DFT results

r2SCAN on HSE06 geometries predicts that W on Hf's site next to interstitial O in monoclinic HfO2 (P21/c) (charge -1, spin 1/2, about C1 symmetry, nucleus: O with 1 W at 2.01 Å, 2 Hf at 2.14 to 2.22 Å and 1 O at 2.26 Å, part of the defect, 2.01 Å from the atom with the most spin) (remark: in a test radical the isotropic part was over 25% off the all-electron value) has an isotropic ¹⁷O hyperfine coupling a of -6.25 MHz and an axial ¹⁷O hyperfine coupling b (A∥ = a + 2b) of -6.38 MHz.